Cs<sub>2</sub>CaCl<sub>2</sub>IBr (Cmcm) by HSE06 -> average distance between each Br atom and its closest neighbour 2.876 Å
W<sub>2</sub>O<sub>3</sub>I<sub>2</sub>Br<sub>2</sub> (P1) by r2SCAN+rVV10 -> average distance between each Br atom and its closest neighbour 2.557 Å